First-principles data

Formula & Case & Functional & Remark & Result \\
\hline
short-circuited metal-insulator-metal stack (metal: W(110), insulator: wurtzite Al0.67Sc0.33N(0001)) & 10-cation-plane alloy film, zigzag-chain minority-cation order, W (bcc) strained to match, abrupt contacts, single-domain state & HSE06 band edges on the r2SCAN+rVV10 line-up & this method missed its lab check & Φ_n (P pointing away from the interface) 1.30 eV; Φ_n (P pointing toward the interface) 1.83 eV; depth of the valence-band maximum below the electrode Fermi level (P away from the interface) 2.94 eV; hole Schottky barrier height with polarization pointing toward the interface 2.42 eV \\
gaseous BCl3(OH2) & name: aquatrichloroboron & G0W0@ωB97X-D3(BJ)//ωB97X-D3(BJ) & - & negative of the energy of occupied level 7 relative to vacuum, counted from the highest, degenerate levels grouped 15.9 eV; negative of the energy of occupied level 8 relative to vacuum, counted from the highest, degenerate levels grouped 17.1 eV; negative of the energy of occupied level 9 relative to vacuum, counted from the highest, degenerate levels grouped 19.8 eV \\